Simulation summary

| compound | symmetry | system | functional | remark | electron affinity χ [eV] |
|---|---|---|---|---|---|
| Tl2ReCl6 | Fm-3m | (111) facet, d_slab = 5.6 Å | HSE06 hybrid DFT | not the ground state | 4.1 |